Simulation summary

Task: estimate the SevenNet-0 (machine-learned potential) result for orthorhombic Sn₂HfSr₃O₉ (space group Cmmm).
Answer: formation energy from the elements -2.63 eV atom⁻¹

Task: estimate the PET-OMat-S (machine-learned potential) result for orthorhombic InB₂Sb₂As (space group Imm2).
Answer: formation energy from the elements 0.26 eV atom⁻¹

Q: What does SevenNet-l3i5 (machine-learned potential) give for tetragonal ZnSn₂CdO₄ (space group P4mm) (remark: doubtful: it includes the strain energy of another functional's geometry)?
A: The formation energy from the elements is -1.03 eV atom⁻¹.

Q: What does MACE-MPA-0 (machine-learned potential) give for monoclinic VW₃S₄Te₄ (space group Pm) (remark: doubtful: it includes the strain energy of another functional's geometry)?
A: The formation energy from the elements is -0.44 eV atom⁻¹.